We ran r2SCAN on NbCrSi₄ (C2/m, monoclinic) and found that its absorption of a small sphere in water (400 to 700 nm) is 6.8 μm²/μm³ and its absorption of a small sphere in water (700 to 1350 nm) is 3.8 μm²/μm³.
We ran r²SCAN+rVV10 on Ba₂MgZnSb₄ (I4̄m2, tetragonal) and found that its absorption of a small sphere in water (400 to 700 nm) is 8.7 μm²/μm³ and its absorption of a small sphere in water (700 to 1350 nm) is 13 μm²/μm³.
When SrLaN4 (C2) is calculated with r2SCAN, the absorption of a small sphere in water (400 to 700 nm) is 45 μm²/μm³ and the absorption of a small sphere in water (700 to 1350 nm) is 9.8 μm²/μm³.
We ran r2SCAN on hexagonal Laves phase ReBe₂ and found that its absorption of a small sphere in water (400 to 700 nm) is 13 μm²/μm³ and its absorption of a small sphere in water (700 to 1350 nm) is 4.3 μm²/μm³.
When scandium monosilicide (Cmcm, orthorhombic) is calculated with r2SCAN, the absorption of a small sphere in water (400 to 700 nm) is 14 μm²/μm³ and the absorption of a small sphere in water (700 to 1350 nm) is 7.2 μm²/μm³.
We ran r2SCAN on IrCuAu (P4/nmm, tetragonal) and found that its absorption of a small sphere in water (400 to 700 nm) is 13 μm²/μm³ and its absorption of a small sphere in water (700 to 1350 nm) is 2.6 μm²/μm³.
When BiAlS₂ (P3m1, trigonal) is calculated with r²SCAN+rVV10, the absorption of a small sphere in water (400 to 700 nm) is 18 μm²/μm³ and the absorption of a small sphere in water (700 to 1350 nm) is 14 μm²/μm³.
When Zr₂BiSb₂ (P4/mbm, tetragonal) is calculated with r2SCAN, the absorption of a small sphere in water (400 to 700 nm) is 12 μm²/μm³ and the absorption of a small sphere in water (700 to 1350 nm) is 4.7 μm²/μm³.
When Sr2AgZn4Si3 (P-4m2) is calculated with r2SCAN, the absorption of a small sphere in water (400 to 700 nm) is 11 μm²/μm³ and the absorption of a small sphere in water (700 to 1350 nm) is 8.0 μm²/μm³.
When Y6CuZn5 (Immm) is calculated with r2SCAN, the absorption of a small sphere in water (400 to 700 nm) is 17 μm²/μm³ and the absorption of a small sphere in water (700 to 1350 nm) is 7.8 μm²/μm³.
We ran r²SCAN+rVV10 on Cu₂At₃ (Imm2, orthorhombic) and found that its absorption of a small sphere in water (400 to 700 nm) is 2.8 μm²/μm³ and its absorption of a small sphere in water (700 to 1350 nm) is 24 μm²/μm³.
We ran r2SCAN on Pd₃AuAs₈ (R3̄, rhombohedral) and found that its absorption of a small sphere in water (400 to 700 nm) is 9.2 μm²/μm³ and its absorption of a small sphere in water (700 to 1350 nm) is 3.2 μm²/μm³.
When Cu₄As (I4/m, tetragonal) is calculated with r2SCAN, the absorption of a small sphere in water (400 to 700 nm) is 16 μm²/μm³ and the absorption of a small sphere in water (700 to 1350 nm) is 4.1 μm²/μm³.
When SrNiIrAl₅ (Imm2, orthorhombic) is calculated with r2SCAN, the absorption of a small sphere in water (400 to 700 nm) is 22 μm²/μm³ and the absorption of a small sphere in water (700 to 1350 nm) is 5.3 μm²/μm³.
We ran r2SCAN on UMn₂Ge₂ (I4/mmm, tetragonal) and found that its absorption of a small sphere in water (400 to 700 nm) is 14 μm²/μm³ and its absorption of a small sphere in water (700 to 1350 nm) is 5.3 μm²/μm³.
We ran r2SCAN on LaNi2SbP (P4/nmm) and found that its absorption of a small sphere in water (400 to 700 nm) is 18 μm²/μm³ and its absorption of a small sphere in water (700 to 1350 nm) is 6.8 μm²/μm³.